According to r2SCAN+rVV10, the reaction Ga-O + H2O → Ga-OH + H-O of one molecule with one Ga-O bond in InGaZnO4 in the amorphous state (3 typical bonds, averaged) (remark: barely checked against measurements; a learned potential made the glass; probably about 0.2 eV too low, to judge by coupled cluster on molecules; the search is unsure in glasses with a metal; many such bonds gave no path; at some sites the attacked bond doesn't fully break; at some sites it includes a lasting rearrangement of the glass; at some sites a higher saddle may lie on the way) has an energy of the transition state with respect to the separated reactants (free molecule and glass) of 1.23 eV.
According to r2SCAN on HSE06 geometries, the B-Mg pair (BGa–MgGa) in gallium nitride (charge 0, spin 1/2, about C1 symmetry, nucleus: Mg with 4 N at 2.03 to 2.13 Å, part of the defect, 3.81 Å from the atom with the most spin) (remark: the isotropic part lacks core polarization) has an isotropic part of the ²⁵Mg hyperfine tensor of 0.02 MHz and an anisotropic ²⁵Mg hyperfine coupling constant b (A∥ = a + 2b) of -0.07 MHz.
According to DFT (r2SCAN), Cd on the Si site (CdSi) in ruthenium monosilicide [Pm-3m, no. 221] (remark: not checked against measurements; may not be converged with the cell's size) has a solution energy of Cd relative to bulk Cd and bulk Si of 1.94 eV.
According to RPBE//r2SCAN+rVV10, the reaction AlBr* + F* + SiBr4(g) → AlBr2* + SiFBr3(g) at a top Al atom (originally bonded to 5 F) on α-AlF3(11-20) (A = 1.39 nm² per surface cell) (remark: not checked against measurements; a state may be metastable) has an energy change on ligand uptake of 0.60 eV.